DFT results

Compound, System, Theory, Remark, Smallest bonded Si–Si distance [Å], Longest Si–Si bond length [Å], Bond length between surface Si and adsorbate Al [Å]
"Si(111)-2×2 with adatoms plus rest atoms, clean", "surface Si atom (bonded to 3 Si, and to Al of the adsorbate; 1.1 Å below the adsorbate-free surface's top heavy atom; one of 2 alike) beside reacted AlMe2Cl (split into CH3AlCl (on Si) and CH3 (on Si)), adsorption density 0.65 nm⁻²", r²SCAN+rVV10, the real surface's full reconstruction is left out; other products may be lower, 2.36, 2.39, 2.54